At the DFT-PBEsol level, the band of the torsion of OH bonded to Si (one mode per cell) at the reacting site before the step Hf-O-H* + SiMe3(NMe2) → Hf-O-SiMe3* + HNMe2 (earlier: HfCl4 binds at O-H and loses Cl as HCl, then H2O replaces the grafted group's Cl with OH, releasing HCl (three times)) on hydroxylated α-cristobalite SiO$_{2}$(101) (single silanols, 4.9 OH/nm²) (1.6 nm² cell) (remark: not checked against measurements) shows an integrated IR absorption intensity per cell, polarised along the surface normal of 12 km/mol.
At the rev-vdW-DF2 level, the band of the antisymmetric deformation of CH3 bonded to C (mixed with the scissor of CH2 bonded to C and N; 4 modes per cell) at the reacting site before the step O-SiH2(NEt2)* + H2O → O-SiH2(OH)* + HNEt2 (earlier: SiH2(NEt2)2 binds at O-H and loses NEt2 as HNEt2) on amorphous InGaZnO$_{4}$ with 6.9 OH/nm² (1.2 nm² cell) (remark: not checked against measurements; one small patch, and a learned potential made the glass) shows an integrated IR absorption intensity per cell, polarised along the surface normal of 4.3 km/mol.
At the r²SCAN+rVV10 level, the band of the symmetric Si-Cl stretch of Cl bonded to Si (mixed with the skeletal bend at Si bonded to C, two Cl and N; one mode per cell) at the reacting site after the step N-H* + Si(nPr)Cl3 → N-Si(nPr)Cl2* + HCl on β-Si3N4(0001) with 6.0 NH2 and 6.0 NH per nm² (1.5 nm² cell) (remark: not checked against measurements; the product may have lower forms; less sure, as it couples to atoms that were held) shows an integrated IR absorption intensity per cell, polarised along the surface normal of 12 km/mol.
At the DFT-PBEsol level, the band of the scissor of BH2 bonded to B (one mode per cell) at the reacting site after the step Si-H* + B2H6 → Si-B2H5* + H2 on dimerized Si(100) slab (2×1 reconstruction, one terminal H per dimer atom) (1.2 nm² cell) (remark: not checked against measurements; the product may have lower forms) shows an integrated IR absorption intensity per cell, polarised along the surface normal of 4.0 km/mol.
At the DFT-PBEsol level, the band of the bend of CH bonded to two C, Pt and Ru (mixed with the twist of CH2 bonded to C and Ru; the 3rd highest in wavenumber of 8 such; one mode per cell) at the reacting site after the step Pt(MeCp)Me3 → C9H15Pt* + H* (Pt(MeCp)Me3 dissociates at a C-H bond of the ring's methyl) on Ru(0001) (clean) (1.0 nm² cell) (remark: not checked against measurements; the product may have lower forms) shows an integrated IR absorption intensity per cell, polarised along the surface normal of 0.0 km/mol.